DFT results

compound	symmetry	system	method	remark	γ_surf [J m-2]
L11 AgPt(11-20) slab	-	5.6 Å thin film	PBEsol	-	1.88
RuIr	C2/m	(100) surface, 8.8 Å film	r2SCAN	doubtful: it includes the strain energy of another functional's geometry	2.63